LaAc (P4/mmm) was studied in rev-vdW-DF2 (remark: doubtful: it includes the strain energy of another functional's geometry), where its mixing energy relative to Ac and La in the Fm-3m structure equals 9.273 meV per atom.